compound; symmetry; system; method; result
Tl2ScRbI6; #146; lead-on-thallium substitution (Pb(Tl)) (site 1 of 2), 1/6 substitution; hybrid DFT (HSE06); "calculated widest gap near the Fermi level 2.517 eV; calculated gap between filled and empty levels 0.492 eV; largest spin moment on one atom 0.753 μB"
LuAgTe2; P-421m; (101) surface, 7.7 Å film; optPBE-vdW; electron affinity 4.02 eV
ZnMgS2 (110) surface; #31; thickness t = 10.1 Å; HSE03; ionization potential 6.72 eV
Ru2CaCP; #63; -; mBEEF; calculated band gap 0.00 eV